Calculated properties

Cd-Ga-Sn compound Cd2Ga2Sn3 (No. 15), P-1-ordered, unlike-pair fraction 75% by HSE (remark: doubtful: it includes the strain energy of another functional's geometry) → energy relative to the P-1 order with 50% unlike pairs -0.394 meV/atom